crystal & system & method & remark & quadrupole coupling C_Q of ¹⁷O [MHz] \\
\hline
amorphous InGaZnO4 (cooled at 270 K/ps) & O atom (bonded to 1 In, 1 Ga and 1 Zn; 4.00 Å from the defect) at an O vacancy (charge 0; the missing O was bonded to 2 In and 2 Zn; nearest metals Zn at 1.7 Å, In at 1.9 Å, In at 2.1 Å, Zn at 2.6 Å and Zn at 3.2 Å) & HSE06 on r2SCAN geometries & such values missed their lab check; a learned potential made the glass & 4.98 \\